{"formula": "V₂FeB₆", "sg": "R3̄m", "xc": "DFT-r2SCAN", "atomic volume [Å^3/atom]": 7.8}
{"formula": "NiMn₂F₆", "sg": "P2/m", "xc": "r2SCAN+U", "ρ_calc [g/cm^3]": 4.24, "ΔE vs. competing phases [meV per atom]": 59}
{"formula": "Ca2FeGaO5F", "sg": "Cc", "xc": "r2SCAN+U", "remark": "the magnetic order is undecided", "maximum atomic magnetic moment μ_max [μ_B]": 3.38, "μ_0M_s [T]": 0.00, "energy change from FM to the most stable non-FM ordering [meV per magnetic atom]": -0.4}
{"formula": "K₂BeF₄", "sg": "Fddd", "xc": "DFT-r2SCAN", "magnetization M [Bohr magnetons per atom]": 0.00}
{"formula": "Na₃BO₃", "sg": "P6₃/m", "xc": "DFT-HSE06", "theoretical bandgap [eV]": 4.48}
{"formula": "HfBeBi", "sg": "R-3m", "xc": "DFT-r2SCAN", "ρ_calc [g/cm^3]": 10.18, "ΔE vs. competing phases [meV per atom]": 89, "cohesive energy (E_coh) [eV/atom]": 4.30, "density of states at the Fermi level [per eV per atom]": 0.53}
{"formula": "LuOCl", "sg": "P4/nmm", "xc": "DFT-HSE06", "theoretical bandgap [eV]": 6.28}
{"formula": "Li2Mg2GeO5", "sg": "Cmc21", "xc": "DFT-r2SCAN", "heat of formation [eV/atom]": -2.38}